Simulation summary

Crystal, System, Theory, Remark, Base-10 logarithm of the uptake rate on Cu(111) relative to SiO2 at 150 °C, Base-10 logarithm of the uptake rate on Cu(111) relative to SiO2 at 250 °C, Base-10 logarithm of the uptake rate on Cu(111) relative to SiO2 at 350 °C
bare Cu(111) versus amorphous SiO2 with 4.1 OH per nm², "initial uptake of tetrakis(ethylmethylamido)hafnium with no inhibitor, precursor at 10 Pa", transition-state theory on r2SCAN+rVV10 (no better than guessing on published processes), "this method missed its lab check on sticking probabilities; first steps on ideal surfaces, not a film's selectivity; one patch of a glass that a learned potential made; the slab has a lower form; this approach missed its lab check on selectivity; uptake on Cu(111) may be too high; uptake on SiO2 may be too high", 0.0, 0.0, 0.0